Computed values

When K2CdGeSe4 (No. 82) is calculated with r²SCAN+rVV10, the heat of formation is -0.9 eV/atom. We ran DFT-r2SCAN on La3Ir4Ga7 (No. 12) and found that its reflectivity (450 nm) is 50 %, its reflectivity (550 nm) is 55 %, its reflectivity (633 nm) is 56 % and its reflectivity (650 nm) is 56 %. When AlB2-type yttrium diboride is calculated with DFT-r2SCAN, the bare intraband plasma frequency ħω_p is 5.21 eV, the lowest principal unscreened plasma frequency is 4.80 eV, the lowest plasmon frequency is 1.31 eV, the width of the transparent region above the plasmon frequency is 0.00 eV, the solar absorptivity of the opaque material is 54 % and the daylight transmittance of a 10 nm film is 48 %. We ran DFT-r2SCAN on Pd3Au2Bi2 (No. 12) and found that its mean Bader effective charge QB of Pd is -0.24 e, its mean Bader effective charge QB of Au is -0.28 e and its mean Bader effective charge QB of Bi is 0.64 e. We ran DFT-r2SCAN on Zr6PtO (No. 2) and found that its O-site Vzz is -1.49 ×10²¹ V/m², its oxygen electric field gradient (EFG) asymmetry parameter is 0.99, its O quadrupolar coupling magnitude is 0.922 MHz and its maximum oxygen nuclear quadrupole resonance (NQR) frequency is 0.244 MHz. When MgNi4Zn5 (No. 123) is calculated with DFT-r2SCAN, the plasma frequency ωp is 5.00 eV, the rms band velocity at the Fermi level is 5.39 ×10⁵ m/s, the ρ0 × λ is 11.2 ×10⁻¹⁶ Ω m², the smallest principal plasma frequency is 4.14 eV, the ħω_p (max) is 5.38 eV and the ρ0λ along the best axis is 9.19 ×10⁻¹⁶ Ω m². We ran r²SCAN+U on Na2MnCl4 (Pbam) and found that its electron effective mass is 2.50 mₑ. We ran DFT-r2SCAN on Ba8SrMg2 (No. 12) and found that its net magnetization is 0.1 μ_B/atom. We ran r²SCAN+rVV10 on La10Al5Br4 (No. 140) and found that its heat of formation is -0.9 eV/atom. We ran DFT-r2SCAN on Ba2PdAg (No. 11) and found that its reflectance trough wavelength is 460 nm and its minimum reflectance of the dip is 40 %. We ran DFT-r2SCAN on Fe15Ni (Pm-3m) and found that its plasma frequency ωp is 5.96 eV, its rms band velocity at the Fermi level is 5.13 ×10⁵ m/s, its ρ0 × λ is 9.29 ×10⁻¹⁶ Ω m² and its spin polarization P of the electric current is 53 %. When Li2PbBeO4 (No. 82) is calculated with r²SCAN with spin–orbit coupling, the valence-band spin splitting is 0.00 meV and the CB spin splitting is 0.00 meV. We ran DFT-r2SCAN on Mg4PdPt5 (No. 47) and found that its ε2 at 0.5 eV excluding the intraband (Drude) term is 72, its ε2 at 0.75 eV excluding the intraband (Drude) term is 48, its ε2 at 1 eV excluding the intraband (Drude) term is 39, its ε2 at 1.25 eV excluding the intraband (Drude) term is 23, its ε2 at 1.5 eV excluding the intraband (Drude) term is 18 and its ε2 at 2 eV excluding the intraband (Drude) term is 18. When BaAs2O6 (No. 193) is calculated with DFT-r2SCAN, the As quadrupolar coupling magnitude is 5.88 MHz, the maximum arsenic nuclear quadrupole resonance (NQR) frequency is 2.94 MHz, the O-site Vzz is -10.8 ×10²¹ V/m², the oxygen electric field gradient (EFG) asymmetry parameter is 0.99, the O quadrupolar coupling magnitude is 6.69 MHz and the maximum oxygen nuclear quadrupole resonance (NQR) frequency is 1.77 MHz. We ran DFT-r2SCAN on Nb3AuN (No. 63) and found that its shortest Nb–N distance is 2.12 angstrom and its shortest Nb–Au distance is 2.83 angstrom. We ran DFT-r2SCAN on CaPdF5 (No. 15) and found that its Ca-site Vzz is -1.65 ×10²¹ V/m², its calcium electric field gradient (EFG) asymmetry parameter is 0.30, its Ca quadrupolar coupling magnitude is 1.63 MHz and its maximum calcium nuclear quadrupole resonance (NQR) frequency is 0.345 MHz.